First-principles data

Within r2SCAN meta-GGA, a (111)-oriented surface of InP (indium(III) phosphide) (F-43m) (topmost In atom on the In-terminated side of a relaxed 20.5 Å thick (1×1) slab, other side P-terminated, cleaved between planes 2.56 Å apart) (remark: may depend on the slab's thickness) is found to have an outward displacement from the ideal bulk position of 0.00 angstrom, a lateral atomic relaxation from the bulk-truncated position of 0.00 angstrom, a Bader charge of 0.70 e, a minimum In-P distance of 2.547 angstrom and a local magnetic moment of 0.21 μB.